First-principles data

With PBEsol, we obtain for chalcopyrite magnesium germanium phosphide an average volume per atom of 22 Å³ per atom. Calculations on FePtRhV in Pmmm, #47 (uniaxial strain ε = -0.5% along [001]) with PBEsol (remark: doubtful) yield an electronic DOS in a window of about ±0.2 eV centered on the Fermi energy of 0.580 states/eV per atom, a Fermi velocity averaged over the Fermi surface of 3.564 10⁵ m/s, a spin polarization around the Fermi energy of -48.45 %, a max. atomic spin moment ms of 2.485 μB, an E_strain of 0.262 meV atom⁻¹ and a uniaxial tensile stress (negative in compression) of -1.240 GPa.